First-principles data

a Si dangling bond with two C back-bonds and one N back-bond near the nitridated SiO2/4H-SiC(11-20) interface (0.6 Å into the 4H-SiC from interface 2, total charge 0, reaction: Si• + H2O → Si-OH + H) was studied in LC-ωPBE (remark: one path at one site in one model; the bonds that change differ from those named; an end point may not be fully relaxed; not checked against measurements), where its energy of the transition state relative to the neutral dangling bond alone and H2O in the gas equals 1.08 eV and its energy of the final state relative to the neutral dangling bond alone and H2O in the gas equals 0.06 eV. Within RPBE, a Si dangling bond (backed by three Si, a centre of the Pb family) near the interface of SiO2 on Si0.75Ge0.25(110) strained to Si (0.9 Å into the Si0.75Ge0.25 from interface 1, total charge 0, reaction: Si• + H2O → Si-OH + H) (remark: one path at one site in one model; the bonds that change differ from those named; the released atom ends up bonded, not free; not checked against measurements) is found to have an energy of the transition state relative to the neutral dangling bond alone and H2O in the gas of 1.13 eV and an energy of the final state relative to the neutral dangling bond alone and H2O in the gas of 0.54 eV. a Ga DB backed by three N atoms near the interface of SiO₂ with the polar faces of Al₀.₂₅Ga₀.₇₅N (0.6 Å into the Al0.25Ga0.75N from interface 1, the metal face, (0001), of Al0.25Ga0.75N against SiO2, total charge 0, reaction: Ga• + H2O → Ga-OH + H) was studied in LC-ωPBE (remark: one path at one site in one model; the released atom ends up bonded, not free; an end point may not be fully relaxed; may include a change elsewhere in the stack; more than one step, with one saddle converged; no saddle lies above both ends; not checked against measurements), where its energy of the transition state relative to the neutral dangling bond alone and H2O in the gas equals 0.46 eV. a Ga dangling bond (backed by three N) near the interface of Si3N4 on the polar faces of Al0.25Ga0.75N (0.6 Å into the Al0.25Ga0.75N from interface 1, the metal face, (0001), of Al0.25Ga0.75N against Si3N4, total charge 0, reaction: Ga• + H2O → Ga-OH + H) was studied in LC-ωPBE (remark: one path at one site in one model; the bonds that change differ from those named; a higher saddle may be missing; not checked against measurements), where its energy of the transition state relative to the neutral dangling bond alone and H2O in the gas equals 0.73 eV. Within HISS, a Si3≡Si• dangling bond near the Al₂O₃/Si(001) interface (0.5 Å into the Si from interface 2, the lower (001) face of Si against Al2O3, total charge 0, reaction: Si• + H2O → Si-OH + H) (remark: one path at one site in one model; the released atom ends up bonded, not free; an end point may not be fully relaxed; not checked against measurements) is found to have an energy of the transition state relative to the neutral dangling bond alone and H2O in the gas of 1.04 eV. Within RPBE, a Si dangling bond (backed by two O and one Ge) near the interface of SiO2 on Ge(001) (1.1 Å into the amorphous SiO2 from interface 2, total charge 0, reaction: Si• + H2O → Si-OH + H) (remark: one path at one site in one model; the released atom ends up bonded, not free; more than one step, with one saddle converged; not checked against measurements) is found to have an energy of the transition state relative to the neutral dangling bond alone and H2O in the gas of 0.76 eV. Within LC-ωPBE, a Si dangling bond (backed by three Si, a model of the Pb1 centre) near the interface of Si₄O₅N₂ on Si(001) (1.0 Å into the Si from interface 2, total charge 0, reaction: Si• + H2O → Si-OH + H) (remark: one path at one site in one model; the bonds that change differ from those named; the released atom ends up bonded, not free; not checked against measurements) is found to have an energy of the transition state relative to the neutral dangling bond alone and H2O in the gas of 1.35 eV and an energy of the final state relative to the neutral dangling bond alone and H2O in the gas of 0.84 eV. Within HSE, a Si dangling bond (backed by two Si and one Ge) near the interface of HfO2/SiO2 on Si0.75Ge0.25(001) strained to Si (0.4 Å into the Si0.75Ge0.25 from interface 1, the upper (001) face of Si0.75Ge0.25 against SiO2, total charge 0, reaction: Si• + H2O → Si-OH + H) (remark: one path at one site in one model; the released atom ends up bonded, not free; not checked against measurements) is found to have an energy of the transition state relative to the neutral dangling bond alone and H2O in the gas of 0.98 eV. Within HSE, a Ga dangling bond (backed by three N) near the interface of Al2O3 on Al0.25Ga0.75N(0001) (0.9 Å into the Al0.25Ga0.75N from interface 1, the Ga face, (0001), of Al0.25Ga0.75N against Al2O3, total charge 0, reaction: Ga• + H2O → Ga-OH + H) (remark: one path at one site in one model; the released atom ends up bonded, not free; not checked against measurements) is found to have an energy of the transition state relative to the neutral dangling bond alone and H2O in the gas of 1.64 eV and an energy of the final state relative to the neutral dangling bond alone and H2O in the gas of 1.21 eV.